{"compound": "clean Cu2O(111)", "system": "ordered monolayer of the alcohol C10H5F17O (R-OH → RO* + H*, R = 1H,1H,2H,2H-perfluorodecyl, H* on a surface anion), molecules packed at 1.61 per nm², 1 to a cell", "method": "rev-vdW-DF2", "remark": "this kind of calculation missed its lab check; such tilts were far too large; a non-stoichiometric surface may be more stable; protons moved, so the layer isn't quite the equation's product; includes a rearrangement of the surface; the reference surface relaxed to a lower form", "cant angle of the chains from the surface normal [degrees]": 71}